[r²SCAN+rVV10] Ce3Pt3Bi4 (I-43d): log moment slope with log volume = 2.28, hydrostatic bulk modulus = 78.5 GPa [observed: bulk modulus = 95 GPa (approximate, low-temperature limit (T to 0 K), neutron diffraction under pressure)]
[r²SCAN+rVV10] Cr1 Mn2 Se6 (C2/m): log moment slope with log volume = 0.40, hydrostatic bulk modulus = 33.9 GPa
[r2SCAN] YScZr (C2/m): log moment slope with log volume = 2.46, hydrostatic bulk modulus = 52.8 GPa
[r2SCAN] Fe3 Ni8 (C2/m): log moment slope with log volume = 0.58, hydrostatic bulk modulus = 206 GPa
[r²SCAN+rVV10] K2Mn2C12O12·2H2O (P21/c): log moment slope with log volume = 0.04, hydrostatic bulk modulus = 39.8 GPa
[r2SCAN] Ba1 O12 Pd6 (C2/m): log moment slope with log volume = 0.41, hydrostatic bulk modulus = 129 GPa
[r2SCAN] Fe3Rh3Pt2 (Pmmm): log moment slope with log volume = 0.55, hydrostatic bulk modulus = 227 GPa
[r2SCAN] Fe1 N2 Zr4 (Cmcm): log moment slope with log volume = 3.00, hydrostatic bulk modulus = 173 GPa
[r2SCAN] Au11 Mn3 (C2/m): log moment slope with log volume = 0.25, hydrostatic bulk modulus = 141 GPa
[r²SCAN+rVV10] FeTaTe2 (P21/c): log moment slope with log volume = 0.56, hydrostatic bulk modulus = 32.8 GPa
[r2SCAN] MgCu2-type GdAl₂: log moment slope with log volume = 0.09, hydrostatic bulk modulus = 81.5 GPa [observed: bulk modulus = 78 GPa]
[r2SCAN] LaMn6As4 (P-6m2): log moment slope with log volume = 0.60, hydrostatic bulk modulus = 71.8 GPa
[r2SCAN] Ag3 F12 Zn4 (Im3̄): log moment slope with log volume = 0.04, hydrostatic bulk modulus = 102 GPa
[r2SCAN] ScTiCuZn (F-43m): log moment slope with log volume = 0.34, hydrostatic bulk modulus = 103 GPa
[r2SCAN] Sn1 V3 (Pm3̄n): log moment slope with log volume = 2.36, hydrostatic bulk modulus = 117 GPa
[r2SCAN] Bi1 Co1 Mg14 (P6̄m2): log moment slope with log volume = 0.36, hydrostatic bulk modulus = 42.2 GPa